DFT results

crystal  symmetry  system  method  remark  result  expt.
cubic TiRuNiAl  F-43m, #216  Ti_Ni (q = 0) defect, supercell of 32 atoms  BLYP  -  average DOS within approximately ±0.4 eV of the Fermi level 0.667 states/eV per atom  -
K2NiF4-type Sr2CrO4  -  -  DFT-PBEsol  -  magnetic moment 0.28 Bohr magnetons per atom  -
tetragonal SrFeB  P4/nmm, #129  La_Sr defect, substituted fraction x = 1/8  DFT-r2SCAN  -  average DOS within approximately ±0.4 eV of the Fermi level 0.546 states/eV per atom; spin polarization near the Fermi level -37.05 %; total spin moment per cell 7.777 μB; largest on-site spin moment 1.144 μB  -
orthorhombic IrAlO4  Cmmm, #65  (100) surface, 9.3 Å slab  DFT-r2SCAN  doubtful  average DOS within approximately ±0.2 eV of the Fermi level 0.440 states/eV per atom  -
Hf3ZrO  Pm-3m  -  HSE12  -  bulk modulus B 142 GPa  -
tetragonal UIr2Si2  I4/mmm, #139  V_U (q = 0) defect, supercell of 30 atoms  DFT-r2SCAN  -  average DOS within approximately ±0.4 eV of the Fermi level 0.458 states/eV per atom; spin polarization near the Fermi level 5.41 %; total spin moment per cell 3.566 μB; largest on-site spin moment 2.350 μB  -
SrPd2Ga  P63/mmc  neutral Sr vacancy, 32-atom cell, from the pure elements  r²SCAN+SOC  doubtful  defect formation energy 3.29 eV  -
tetragonal ZrNiSi  P4/nmm, #129  (001) surface, 12.7 Å slab  DFT-HSE06  -  average DOS within approximately ±0.2 eV of the Fermi level 0.275 states/eV per atom  -
Hf13Re2Te10  C2/m  middle pair  CHGNet 0.3.0 (machine-learned potential)  doubtful: it includes the strain energy of another functional's geometry  pair association energy (negative favors association) 0.028 eV  -
trigonal KGeVCl6  P312, #149  Cl_i (q = 0) defect, supercell of 27 atoms  DFT-r2SCAN  -  total spin moment per cell 5 μB; largest on-site spin moment 1.685 μB  -
tetragonal ScHfIr2  I4/mmm, #139  -  PET-OMAD-S (machine-learned potential)  -  volume 16.7 Å3/atom  -
Hf2Cr3Al  R-3m  neutral Al-on-Hf antisite, 24-atom cell, from the pure elements  DFT-HSE06  doubtful: it includes the strain energy of another functional's geometry  defect formation energy 0.10 eV  -
monoclinic Ge9Si5  Cm, #8  -  LAK  -  theoretical widest gap in the density of states around E_F 1.035 eV; theoretical E_LUMO − E_HOMO 1.035 eV  -
orthorhombic MgZrNi2Bi2  Fdd2, #43  Ta_Zr defect, substituted fraction x = 1/4  DFT-PBEsol  -  energy of substitution 2.00 eV  -
B2S2O9  -  V_O (q = 0) defect (site 5 of 5) in a sheet, 52-atom simulation cell, with respect to the elemental phases  DFT-HSE06  doubtful: it includes the strain energy of another functional's geometry  defect formation energy 1.84 eV  -
CsNa5Bi2  P3m1  (11-20) surface, 8.2 Å film  DFT (LDA)  doubtful: it includes the strain energy of another functional's geometry  surface energy σ 0.41 J m⁻²  -
Ba2RuO2Se2  C2/m  (010) surface, 10.0 Å film  r²SCAN+D3(BJ)-ATM  -  largest on-site spin moment 1.312 μB  -
cubic Hf7Ta  Im-3m, #229  -  HISS  doubtful: the cell is unstable against strain in DFT  C11 27.60 GPa; C12 143.9 GPa; C44 65.15 GPa  -
orthorhombic FeCo3Ge  Cmcm, #63  -  MS-B86bl  -  magnetic moment 1.44 Bohr magnetons per atom  -
Sr2Zr3O8  C2/m  (110) surface, 16.9 Å film  r²SCAN+D3(BJ)  -  theoretical minimum direct energy gap 4.300 eV  -
trigonal Ba3ZrFe2O9  P-3m1, #164  S_O defect (next to 2 Fe), with 11.1% sulfur  DFT-PBEsol  doubtful: the moment doesn't fit the electron count, so bands are partly filled on this k-mesh  total spin moment per cell 7.506 μB; largest on-site spin moment 2.911 μB  -
orthorhombic Zr2Ag4Zn3  Fmmm, #69  (001) surface, 6.7 Å slab  DFT-r2SCAN  -  mean nearest-neighbor separation 2.720 Å; height difference between the highest and lowest nuclei in the film 4.649 Å; closest atom–atom distance 2.506 Å  -
Ag2TeS  Cmc21  (100) surface, 8.9 Å film  DFT-PBEsol  -  theoretical minimum direct energy gap 0.849 eV  -
monoclinic Fe3Si4  C2/m, #12  -  DFT-HSE06  -  theoretical E_g 0.00 eV  -
RuIr2Co  -  (100) slab, thickness ≈ 8 Å, indexed as {110} in the underlying tetragonal cell, Pt substituted for the outermost Ru  DFT-r2SCAN  -  theoretical E_g 0.00 eV  -
alpha-cadmium diphosphide  -  In_Cd defect, substituted fraction x = 1/8  DFT-HSE06  -  theoretical widest gap in the density of states around E_F 1.911 eV; theoretical E_LUMO − E_HOMO 0.000 eV  undoped CdP2 (phase not stated): band gap 1.93 eV (approximate)
tetragonal NiCu3  I4/mmm, #139  (100) surface, 3.6 Å slab  DFT-PBEsol  -  workfunction 4.97 eV  -
B8As3P5  Cm  -  PET-MAD-S 1.6 (machine-learned potential)  -  heat of formation -0.31 eV/atom  -
trigonal Ru2Rh  P3m1, #156  -  WC+SOC  -  average DOS within approximately ±0.4 eV of the Fermi level 0.969 states/eV per atom  -
trigonal RbIrPoO6  P312, #149  -  DFT-r2SCAN  -  heat of formation -1.00 eV/atom  -
orthorhombic Ge2Si2C  Imm2, #44  -  DFT-HSE06  doubtful: it includes the strain energy of another functional's geometry  heat of formation 0.42 eV/atom  -
tetragonal Sc3Co2Pd  P4/mmm, #123  (110) surface, 6.7 Å slab  PBEsol+DMFT  -  theoretical E_g 0.00 eV  -